compound	symmetry	case	method	remark	effective activation energy of Al vacancy diffusion along the c axis at 300 °C (formation + migration) [eV]	effective activation energy of Cu vacancy diffusion along the c axis at 300 °C (formation + migration) [eV]	effective activation energy of Al interstitial diffusion along the c axis at 300 °C (formation + migration) [eV]	effective activation energy of Cu interstitial diffusion along the c axis at 300 °C (formation + migration) [eV]
CuAl	#12	off-stoichiometric, +0.2 at.% Al, cell angle beta = 125 deg	r2SCAN + dilute-defect thermodynamics	this method missed its lab check on diffusion in compounds	2.24	1.62	1.91	2.36